Task: estimate the DFT (r2SCAN) result for Au8Al (space group I4/mmm).
Answer: states at the Fermi level 0.29 per eV per atom